Calculated properties

r²SCAN+rVV10 gives monoclinic HfU2Rb2Se6 (C2/m, No. 12) a hole effective mass along the b axis of 4.8 mₑ and a hole effective mass along the a axis of 8.5 mₑ. r²SCAN+rVV10 predicts that monoclinic Tc3CsSe4Br2 (P21/c, No. 14) has a principal EFG component V_zz at the Cs site of -5.20 ×10²¹ V/m², a η of the EFG at Cs of 0.84, an abs(C_Q) for Cs of 0.431 MHz and a frequency of the uppermost Cs NQR line of 0.085 MHz. DFT (r2SCAN) gives orthorhombic Ga7Ni2Y3 (Cmmm, No. 65) a stiffness matrix element C11 of 188 GPa, a stiffness matrix element C12 of 67.4 GPa, a stiffness matrix element C13 of 29.2 GPa, a stiffness matrix element C22 of 172 GPa, a stiffness matrix element C23 of 63.0 GPa and a stiffness matrix element C33 of 172 GPa. DFT (r2SCAN) predicts that cubic Mg4YCa (F-43m, No. 216) has a stiffness matrix element C11 of 61.1 GPa, a stiffness matrix element C12 of 26.6 GPa and a stiffness matrix element C44 of 31.3 GPa. r²SCAN+U+rVV10 gives monoclinic AuMn2I8 (C2/m, No. 12) a Mn 3d PDOS at E_F (states/eV/Mn atom) of 0.12, an Au 5d PDOS at E_F (states/eV/Au atom) of 0.014 and an I 5p PDOS at E_F (states/eV/I atom) of 0.23. DFT (r2SCAN) gives triclinic RuP4 a stiffness matrix element C45 of 27.5 GPa, a stiffness matrix element C46 of 3.3 GPa and a stiffness matrix element C56 of -1.3 GPa. DFT (r2SCAN) gives monoclinic Ru2Ba2Ge2C (C2/m, No. 12) an average interband dielectric loss factor ε″ over the 800–2500 nm band of 16. DFT (r2SCAN) predicts that cubic ThPdBa2O6 (Fm-3m, No. 225) has a number of electrons in occupied 5f states per Th atom of 0.8, a centre of gravity of the occupied Th 5f states with respect to the top of the valence band of -1.80 eV, a number of electrons in occupied 2p states per O atom of 4.9 and a centre of gravity of the occupied O 2p states with respect to the top of the valence band of -2.02 eV. r²SCAN+U predicts that orthorhombic CrSbF4 (Pmn21, No. 31) has a principal EFG component V_zz at the Cr site of -1.78 ×10²¹ V/m², a η of the EFG at Cr of 0.37, an abs(C_Q) for Cr of 6.46 MHz, a frequency of the uppermost Cr NQR line of 3.30 MHz, a principal EFG component V_zz at the Sb site of -78.8 ×10²¹ V/m² and a η of the EFG at Sb of 0.36. DFT (r2SCAN) predicts that monoclinic MnHf2 (C2/m, No. 12) has a number of electrons in occupied 5d states per Hf atom of 3.1, an occupied Hf 5d band center relative to the Fermi level of -1.79 eV, a number of electrons in occupied 3d states per Mn atom of 5.6 and an occupied Mn 3d band center relative to the Fermi level of -2.88 eV. r²SCAN+rVV10 gives Cs3K3CaBr8 (R-3m) a mean atoms-in-molecules (AIM) charge on Cs of 0.84 e, a mean atoms-in-molecules (AIM) charge on K of 0.85 e, a mean atoms-in-molecules (AIM) charge on Ca of 1.57 e and a mean atoms-in-molecules (AIM) charge on Br of -0.83 e. hybrid DFT (HSE06) gives orthorhombic CuTmB5O10 (Ibam, No. 72) (remark: 4f levels left out) a calculated energy band gap of 4.40 eV.